| compound | space group | functional | plasma frequency [eV] | rms Fermi velocity [×10⁵ m/s] | resistivity times mean free path [×10⁻¹⁶ Ω m²] | lowest plasma frequency [eV] | highest plasma frequency [eV] | resistivity times mean free path along best axis [×10⁻¹⁶ Ω m²] |
|---|---|---|---|---|---|---|---|---|
| Ag3Au13 | Amm2 | r²SCAN | 7.89 | 12.5 | 10.2 | 7.70 | 8.04 | 9.83 |